DFT results

crystal & symmetry & system & theory & result \\
\hline
SnCa4Te5 & I4/mmm & - & HSE06 & calculated least direct gap 1.01 eV; calculated band gap with spin-orbit coupling 0.87 eV \\
Zr2LaNaN4 & R-3m & temperature: 300, bands: hse06, carriers: electrons, doping: 19 & AMSET without the carriers' screening of phonons (r²SCAN's bands fitted to HSE06's, with spin-orbit coupling) & mobility of electrons at 300 K by AMSET 48 cm²/(V s); mobility of electrons at 300 K by AMSET along the second-best axis 56 cm²/(V s); share of polar phonons in the pure crystal's scattering of electrons at 300 K 78 %; rate at which polar phonons scatter electrons in the pure crystal at 300 K 37.4 per ps; mobility with 10¹⁹ electrons per cm³ at 300 K by AMSET 38 cm²/(V s); conductivity with 10¹⁹ electrons per cm³ at 300 K by AMSET 60 S/cm \\